{"compound": "TaNb3Ru2Si4", "space_group": "Cm", "method": "r²SCAN+rVV10", "density of states within about 0.2 eV of the Fermi level [states/eV per atom]": 0.579}
{"compound": "Ag2In4BiSbS4", "space_group": "C222", "method": "HSE", "volume [Å³/atom]": 28.5}
{"compound": "C9H8BrNO2", "space_group": "P-1", "system": "at 2 GPa", "method": "r²SCANh", "calculated smallest direct gap [eV]": 2.582}
{"compound": "antiperovskite Ba3SnO", "system": "+3% uniaxial strain along [001]", "method": "LDA", "remark": "without LO-TO splitting", "top optical phonon [cm-1]": 200}
{"compound": "ScMnC2", "space_group": "P4/nmm", "method": "GGA-PBEsol", "elastic constant C13 [GPa]": 110.1, "elastic constant C33 [GPa]": 465.2, "elastic constant C44 [GPa]": 65.22, "largest spin moment on one atom [μB]": 0.989, "Poisson's ratio (Hill average)": 0.308, "longitudinal speed of sound in a polycrystal [km/s]": 7.959}
{"compound": "C18H12N4", "space_group": "P-1", "method": "SCC-DFTB+LJ (tight binding)", "remark": "doubtful", "mean electron mass [m_e]": 6.25}
{"compound": "Cu2BiAlSe4", "space_group": "I-42m", "system": "on the lattice of Cu2TlAlSe4", "method": "r²SCAN", "mean distance to the nearest neighbour [Å]": 2.438, "mean distance from the Bi site to its 4 nearest neighbours [Å]": 2.806}
{"compound": "BiSF", "space_group": "P3m1", "method": "LDA", "calculated band gap [eV]": 1.42}
{"compound": "caesium tin bromide", "space_group": "P4/mbm", "system": "+1.5% biaxial strain in the (001) plane", "method": "HSE", "strain normal to the (001) plane [%]": -0.749}
{"compound": "C2H5NO2", "space_group": "P2_1", "system": "at 4 GPa", "method": "rVV10", "enthalpy relative to the P31 structure [meV/atom]": -1.88}
{"compound": "indium oxide bromide", "space_group": "Pmmn", "method": "rev-vdW-DF2", "shear modulus (Hill average) [GPa]": 20.01, "Young's modulus (Hill average) [GPa]": 50.08, "Poisson's ratio (Hill average)": 0.251}
{"compound": "RuAu5", "space_group": "C2/m", "method": "PET-OMat-S (machine-learned potential)", "energy of formation [eV/atom]": 0.20}
{"compound": "C18H8B2N4O4", "space_group": "P-1", "system": "at 2 GPa", "method": "HSEsol", "calculated band gap [eV]": 0.94}
{"compound": "MnV5B8", "space_group": "C2", "system": "-1% biaxial strain in the (100) plane", "method": "HSE", "remark": "doubtful", "net moment [μB/atom]": 0.21}
{"compound": "Y3PBi2", "space_group": "P-3m1", "method": "HSE", "remark": "doubtful: it includes the strain energy of another functional's geometry", "energy of formation [eV/atom]": -1.33}
{"compound": "V2TiReS8", "space_group": "Pm", "method": "LDA", "remark": "doubtful: it includes the strain energy of another functional's geometry", "energy of formation [eV/atom]": -1.26}
{"compound": "InAl2BP4", "space_group": "Cm", "method": "r²SCAN", "hole mass (harmonic mean over directions) [m_e]": 0.394}
{"compound": "La2Pd2Tl", "space_group": "P4/mbm", "system": "at 4.5 GPa", "method": "r²SCAN", "volume [Å³/atom]": 23.8}
{"compound": "SmLa2O4Cl", "space_group": "P4/mmm", "method": "r²SCAN", "net moment [μB/atom]": 0.62}
{"compound": "MoMnSe4", "space_group": "C2/m", "method": "SOGGA", "calculated band gap [eV]": 0.00}
{"compound": "VTaNbN3", "space_group": "P3m1", "method": "GGA-PBEsol", "volume [Å³/atom]": 9.9}
{"compound": "KBa2O6I", "space_group": "Fm-3m", "method": "GGA-PBEsol", "longitudinal speed of sound in a polycrystal [km/s]": 4.755, "transverse speed of sound in a polycrystal [km/s]": 2.416, "elastic Debye temperature [K]": 320.8}
{"compound": "Pd3Ni3GeSi5", "space_group": "P4mm", "method": "optB86b-vdW", "density of states within about 0.4 eV of the Fermi level [states/eV per atom]": 0.306}
{"compound": "hafnium triselenide", "space_group": "P2_1/m", "system": "-1% biaxial strain in the (001) plane", "method": "TASK", "median energy of the optical transitions [eV]": 5.100}